According to r2SCAN+U+rVV10, RbMoH2Cl8 [P-1] has a magnetisation of 0.038 T.
At the r2SCAN level, Rb3CuF5 [P4/mbm] shows a magnetisation of 0.068 T.
At the r2SCAN+U level, NiIrO4 [I4_1md] shows a magnetisation of 0.20 T and a spin polarisation at Fermi level of 35 %.
According to r2SCAN+rVV10, Rb3CuCd2Cl9 [P-3m1] has a magnetisation of 0.030 T and a spin polarisation at Fermi level of -100 %.